First-principles data

strontium dioxide (SrO₂) (space group Pa-3) was studied in HSE06+BSE, where its binding energy of the lowest direct exciton equals 2.503 eV, its energy of the lowest bright exciton equals 2.768 eV and its refractive index at 589 nm with excitons equals 1.833.
Within HSE06+BSE, lithium actinium iron hydride (LiAcFeH₆) (space group P3m1) (-1.5% uniaxial strain along [0001], other dimensions held) is found to have a binding energy of the lowest direct exciton of 0.641 eV.
Within G0W0+BSE, TlRb₂PO₄ (space group Imm2) (on the lattice of K2TlPO4) is found to have a binding energy of the lowest direct exciton of 0.959 eV, an energy of the lowest bright exciton of 5.088 eV, an onset of strong absorption (10 per μm) of 4.963 eV, a reflectance at 589 nm of 9.442 % and a refractive index at 589 nm of 1.887.
Within HSE06+BSE, rubidium sodium vanadium oxide (RbNa₂VO₄) (space group I-42m) is found to have a binding energy of the lowest direct exciton of 2.740 eV, an energy of the lowest bright exciton of 3.229 eV and a refractive index at 589 nm with excitons of 1.754.
C6H2I4 (space group P21/c) was studied in HSE06+BSE, where its binding energy of the lowest direct exciton equals 0.870 eV and its refractive index at 589 nm with excitons equals 2.424.
Zn₃SiS₂F₆ (space group P-3m1) was studied in HSE06+BSE, where its binding energy of the lowest direct exciton equals 0.744 eV and its refractive index at 589 nm with excitons equals 1.929.
Within HSE06+BSE, selenious anhydride (SeO₂) (space group Pmc2₁) (+0.75% biaxial strain in the (100) plane) is found to have a binding energy of the lowest direct exciton of 1.312 eV, an energy of the lowest bright exciton of 4.216 eV, an onset of strong absorption (10 per μm) of 4.045 eV, a reflectance at 589 nm of 12.82 % and a refractive index at 589 nm of 2.115. As measured, unstrained SeO2 (P42/mbc) has a refractive index of 1.76 (at 589 nm).
SrPbV2O8 (space group P-3) was studied in HSE06+BSE, where its binding energy of the lowest direct exciton equals 1.083 eV, its energy of the lowest bright exciton equals 2.965 eV and its refractive index at 589 nm with excitons equals 2.156.
Within HSE06+BSE, GeH₃F (space group P2₁/c) is found to have a binding energy of the lowest direct exciton of 1.974 eV, an energy of the lowest bright exciton of 5.401 eV and a refractive index at 589 nm with excitons of 1.668.
Within HSE06+BSE, As2O5 (space group P63/mmc) is found to have a binding energy of the lowest direct exciton of 1.284 eV and an energy of the lowest bright exciton of 2.331 eV.
Within HSE06+BSE, zinc carbodiimide (ZnCN₂) (space group R-3m) (-2% uniaxial strain along [1-100]) is found to have a binding energy of the lowest direct exciton of 0.499 eV and a refractive index at 589 nm with excitons of 2.224.
Within G0W0+BSE, C₉H₇N₅ (space group P-1) is found to have a binding energy of the lowest direct exciton of 2.118 eV, an energy of the lowest bright exciton of 4.718 eV and a refractive index at 589 nm with excitons of 1.738.
scandium orthoniobate (ScNbO₄) (space group P-4m2) (on the lattice of YNbO4) was studied in G0W0+BSE, where its binding energy of the lowest direct exciton equals 0.366 eV, its energy of the lowest bright exciton equals 3.158 eV and its refractive index at 589 nm with excitons equals 2.572.
Within G0W0+BSE, CdNi2Br6 (space group P-31m) is found to have a binding energy of the lowest direct exciton of 3.140 eV and an energy of the lowest bright exciton of 4.784 eV.
potassium tungsten oxide (K₄WO₅) (space group I4) (+2% biaxial strain in the (110) plane) was studied in HSE06+BSE, where its binding energy of the lowest direct exciton equals 1.761 eV, its energy of the lowest bright exciton equals 3.490 eV and its refractive index at 589 nm with excitons equals 1.828.
Mg2WO5 (space group Cmcm) was studied in HSE06+BSE, where its binding energy of the lowest direct exciton equals 1.482 eV, its energy of the lowest bright exciton equals 3.333 eV, its reflectance at 589 nm equals 12.74 % and its refractive index at 589 nm equals 2.110.
Within HSE06+BSE, rubidium magnesium cadmium fluoride (Rb₂MgCdF₆) (space group Fm-3m) (-1% biaxial strain in the (001) plane) is found to have a binding energy of the lowest direct exciton of 1.669 eV, an energy of the lowest bright exciton of 6.103 eV and a refractive index at 589 nm with excitons of 1.556.
Within HSE06+BSE, mercury tungsten fluoride (HgWF₆) (space group R-3) is found to have a binding energy of the lowest direct exciton of 1.389 eV and an energy of the lowest bright exciton of 0.516 eV.
Within HSE06+BSE, C4H6 (space group C2/m) is found to have a binding energy of the lowest direct exciton of 2.259 eV, an energy of the lowest bright exciton of 4.239 eV and a refractive index at 589 nm with excitons of 1.777.
Within G0W0+BSE, gurimite (barium orthovanadate) is found to have a binding energy of the lowest direct exciton of 1.958 eV, an energy of the lowest bright exciton of 4.557 eV and a refractive index at 589 nm with excitons of 1.932.
monofluorosilane (SiH₃F) (space group P2₁/c) was studied in HSE06+BSE, where its binding energy of the lowest direct exciton equals 2.487 eV, its energy of the lowest bright exciton equals 5.286 eV and its refractive index at 589 nm with excitons equals 1.597.
Within HSE06+BSE, alpha-KrF2 (space group I4/mmm) (at 2 GPa) is found to have a binding energy of the lowest direct exciton of 4.025 eV and an energy of the lowest bright exciton of 2.459 eV.
Within HSE06+BSE, Li3TaO4 (space group Pmn21) (at 2.5 GPa) is found to have a binding energy of the lowest direct exciton of 1.125 eV, an energy of the lowest bright exciton of 4.663 eV and a refractive index at 589 nm with excitons of 1.952.
Within HSE06+BSE, Fr2KScCl6 (space group Fm-3m) is found to have a binding energy of the lowest direct exciton of 1.991 eV, an energy of the lowest bright exciton of 4.166 eV, an onset of strong absorption (10 per μm) of 4.083 eV, a reflectance at 589 nm of 8.102 % and a refractive index at 589 nm of 1.796.